DFT results

Q: What does WC give for CdGeCS (Pmm2)?
A: The calculated Eg is 0.00 eV.

Q: What does DFT-PBE give for In2NP (R3m) (under biaxial strain of +2% in the (0001) plane)?
A: The strain-induced change in total energy is 7.259 meV atom⁻¹ and the half-trace of the in-plane stress tensor (compression negative) is 2.772 GPa.

Q: What does DFT-PBE give for Re3Fe3Ni2 (Amm2)?
A: The electronic density of states near the Fermi level (within about 0.2 eV) is 0.913 states/eV per atom, the spin polarisation of the electronic states near the Fermi level is 21.63 % and the maximum spin magnetic moment on a single atom is 1.828 μB.

Q: What does DFT-PBEsol give for MoSnS4 (Cmmm) (on the lattice of VSnS4)?
A: The mean nearest-neighbour (NN) spacing is 2.388 Å and the average of the 6 shortest interatomic distances from the Mo site is 2.373 Å.